Crystal & Symmetry & System & Method & Remark & Result \\
\hline
InGa$_{2}$AlP$_{4}$ & P3m1 & - & r²SCAN & - & enthalpy of formation -0.5 eV/atom \\
W$_{4}$MoN$_{5}$ & P$\bar{6}$m2 & W-site Bi (site 1 of 2), 1 out of 16 & GGA-PBEsol & - & DOS within ~0.4 eV of E$_{F}$ 0.375 states/eV per atom \\
PdPtSb$_{2}$ & P$\bar{3}$m1 & neutral H interstitial, relative to the pure elements, supercell of 36 atoms & HSE & doubtful: it includes the strain energy of another functional's geometry & energy of formation 1.1 eV \\
Ca$_{2}$RuRhO$_{6}$ & C2/m & (110) facet, 5.9 Å thick & r²SCAN & doubtful & electron work function 5.0 eV \\
BaO$_{8}$Cl$_{2}$ & Fddd & O-site P (2-fold site), 1 out of 32 & r2SCAN-L & - & theoretical maximum gap around the Fermi energy 1.702 eV; theoretical E$_{gap}$ (HOMO-LUMO) 1.177 eV \\
NaSrGaF$_{6}$ & P312 & F-site O, doped with 16.7% oxygen & mTASK & - & theoretical E$_{gap}$ (HOMO-LUMO) 3.972 eV \\
Sc$_{3}$IrGa$_{3}$ & C2/m & Ga-site Hg (next to 1 Ga and 3 Ir), 1 out of 18 & GGA-PBEsol & doubtful: it relaxed to a cell whose proportions differ from the given one's by over 8% & DOS within ~0.4 eV of E$_{F}$ 0.671 states/eV per atom \\
Pd$_{3}$Cu$_{3}$In$_{2}$ & Pmmm & Pd-site Ag (site 2 of 3), 1 out of 12 & GAM & doubtful: it includes the strain energy of another functional's geometry & substitutional energy 1.2 eV \\